Calculated properties

formula & theory & remark & result & lab value \\
\hline
cubic cobalt monosilicide (100) contact to orthorhombic barium zinc fluoride (010) & r2SCAN+rVV10 with HSE06 band edges & this method failed a lab check: a barrier's change between two metals on one substrate & n-type SBH 1.60 eV; p-type SBH 5.56 eV & - \\
cubic niobium nitride (100) contact to orthorhombic strontium hydride (001) & r2SCAN+rVV10 with HSE06 band edges & this method failed a lab check: a barrier's change between two metals on one substrate & n-type SBH 0.521 eV; p-type SBH 3.69 eV & - \\
copper/cadmium telluride (001) Schottky junction & r2SCAN with HSE06 band edges & this method failed a lab check: a barrier's change between two contacts on one III–V crystal; this method failed a lab check: a barrier's change between two nitrides or other such compounds on Si or Ge & n-type SBH 0.274 eV; p-type SBH 0.969 eV & Cu on CdTe: Schottky barrier for electrons = 0.82 eV (300 K, n-type, highest reported value), Schottky barrier for holes = 0.65 eV (p-type, Br2-methanol-etched surface) \\
β-WP2 (021) contact to tetragonal InGaSb2 (100) [zincblende (110)] & r2SCAN+rVV10 with HSE06 band edges & this method failed a lab check: a barrier's change between two metals on one substrate & n-type SBH -0.120 eV; p-type SBH 0.232 eV & - \\
Fm-3m Au(110) on P21/c TlAsS2(001), fit 2 & r2SCAN+rVV10 with HSE06 band edges & this method failed a lab check: a barrier's change between two metals on one substrate & n-type SBH 0.920 eV; p-type SBH 1.24 eV & - \\
lanthanum monosilicide/germanium (110) Schottky junction & r2SCAN with HSE06 band edges & - & n-type SBH 0.594 eV; p-type SBH 0.0588 eV & - \\
L12 ScRh3 (100) contact to loellingite iron diarsenide (101), coincidence cell 2 & r2SCAN+rVV10 with HSE06 band edges & this method failed a lab check: a barrier's change between two metals on one substrate & n-type SBH 0.604 eV; p-type SBH 0.719 eV & - \\
orthorhombic Ag3Sn (100) contact to trigonal barium zincate (0001) & r2SCAN+rVV10 with HSE06 band edges & this method failed a lab check: a barrier's change between two metals on one substrate & n-type SBH 1.73 eV; p-type SBH 2.25 eV & - \\
hexagonal dihafnium sulfide (10-10) contact to cubic thallium bromide (110) & r2SCAN+rVV10 with HSE06 band edges & this method failed a lab check: a barrier's change between two metals on one substrate & n-type SBH -0.0740 eV; p-type SBH 1.92 eV & - \\
hexagonal magnesium (0001) contact to trigonal Li2CeN2 (0001) & r2SCAN+rVV10 with HSE06 band edges & this method failed a lab check: a barrier's change between two metals on one substrate & n-type SBH 1.13 eV; p-type SBH 1.55 eV & - \\
Pm-3m PrMg(111) on P-3m1 SrMg2Bi2(0001) & r2SCAN+rVV10 with HSE06 band edges & this method failed a lab check: a barrier's change between two metals on one substrate; 4f levels left out & n-type SBH 0.311 eV & - \\
hexagonal chromium aluminum carbide (0001) contact to hexagonal boron nitride (0001) & r2SCAN+rVV10 with HSE06 band edges & this method failed a lab check: a barrier's change between two metals on one substrate & n-type SBH 2.24 eV; p-type SBH 3.27 eV & - \\
cubic ruthenium aluminide (110) contact to pyrochlore calcium pyrotantalate (110) & r2SCAN+rVV10 with HSE06 band edges & this method failed a lab check: a barrier's change between two metals on one substrate & n-type SBH 1.46 eV; p-type SBH 2.25 eV & - \\
cubic TiRu (100) contact to tetragonal iron(II) fluoride (110) & r2SCAN+rVV10 with HSE06 band edges & this method failed a lab check: a barrier's change between two metals on one substrate & n-type SBH 2.06 eV; p-type SBH 1.65 eV & - \\
AuCu3-type TmIn3 (100) contact to half-Heusler LiAlSi (110) & r2SCAN+rVV10 with HSE06 band edges & this method failed a lab check: a barrier's change between two metals on one substrate; 4f levels left out & n-type SBH 0.117 eV; p-type SBH 0.346 eV & - \\
Ni(111) on Na2O(111) (antifluorite structure) & r2SCAN+rVV10 with HSE06 band edges & - & n-type SBH 2.52 eV & - \\